HfSi on Ga2AsSb(110) was studied in r²SCAN with HSE06 band edges (remark: this method failed a lab check: a barrier's change between two contacts on one III–V crystal; this method failed a lab check: a barrier's change between two nitrides or other such compounds on Si or Ge), where its φBn equals 0.03 eV and its φBp equals 0.38 eV.
Within r2SCAN, crystalline Ru3Pt on amorphous Al2O3 (remark: a learned potential made the glass) is found to have a separated-electrode WF of 5.201 eV and a work of separation W_sep without relaxation of 1.422 J/m2.
Within r2SCAN, the HfC/CdSe (0001) interface is found to have an interface energy E_int of -0.41 J/m2.
the amorphous SiO2–Fe3Os interface was studied in r²SCAN with HSE06 band edges (remark: a learned potential made the glass; doubtful), where its φBp equals 5.15 eV.
Within r²SCAN+rVV10 with HSE06 band edges, the CuGaSe2 (110) (I-42d)/ZnSnP2 (110) (I-42d) interface (remark: not checked against measurements) is found to have a VBO (CuGaSe2 relative to ZnSnP2) of 0.04 eV and a CBO (CuGaSe2 relative to ZnSnP2) of -0.31 eV.
Pt (111)/MgO (110) (rock salt structure) was studied in r²SCAN+rVV10 with HSE06 band edges, where its φBn equals 3.62 eV.
I41md NbAs(101) on R-3 TiNb3O6(10-11) was studied in r²SCAN+rVV10, where its minimum distance across the interface d_min equals 1.98 Å and its dipole-induced potential shift at the interface equals 0.36 eV.
the interface of In0.125Ga0.875As0.125Sb0.875 with In0.5625Ga0.4375As0.5625Sb0.4375 grown on InAs(001) was studied in HSE06 + spin-orbit coupling, where its CBO (In0.5625Ga0.4375As0.5625Sb0.4375 relative to In0.125Ga0.875As0.125Sb0.875) equals -0.392 eV, its VBO (In0.125Ga0.875As0.125Sb0.875 relative to In0.5625Ga0.4375As0.5625Sb0.4375) equals 0.240 eV, its calculated energy gap of In0.125Ga0.875As0.125Sb0.875 equals 0.422 eV and its calculated energy gap of In0.5625Ga0.4375As0.5625Sb0.4375 equals 0.271 eV.